At the DFT-PBE level, YTiFe2Co2 intermetallic (Imm2) (lattice fixed to that of YHfFe2Co2) (remark: doubtful) shows a ⟨dNN⟩ of 2.592 angstrom and a mean distance between the titanium site and the 16 closest atoms of 2.967 angstrom.
According to DFT-PBE, sulvanite-type copper niobium sulfide (lattice fixed to that of Cu3VS4) has a ⟨dNN⟩ of 2.329 angstrom and a mean distance between the niobium site and the 4 closest atoms of 2.321 angstrom.
According to DFT-PBE, W5MoN6 (tungsten molybdenum nitride) (Pmm2) (+2.25% shear, axes [010] and [001]) has a ⟨dNN⟩ of 2.152 angstrom, a shortest Mo–X distance (X in the first shell) of 2.196 angstrom and a first-shell Mo bond distance (max.) of 2.535 angstrom.
According to DFT-PBEsol, MgNiH2 (P4/mmm) (+3% biaxial strain in the (001) plane, other dimensions held) has a ⟨dNN⟩ of 1.831 angstrom, a shortest Ni–X distance (X in the first shell) of 1.675 angstrom and a first-shell Ni bond distance (max.) of 1.675 angstrom.